{"formula": "an O vacancy near the interface of orthorhombic Hf0.5Zr0.5O2(100) on amorphous SiO2", "case": "5.7 Å into the amorphous SiO2 from interface 1, at a site bonded to 2 Si", "xc": "HSE06", "remark": "one site in one model; a metastable level; includes a wider rearrangement of the stack; not converged with the cell's size; this method missed its lab check; includes rebonding", "vertical level above valence band of orthorhombic Hf0.5Zr0.5O2 (charge +1 to +2) [eV]": 1.14, "lattice relaxation energy following the vertical +1 → +2 transition [eV]": 2.24, "ΔQ = (Σ mi ΔR_i²)^½ between charge states +2 and +1 [amu^½ Å]": 10.1}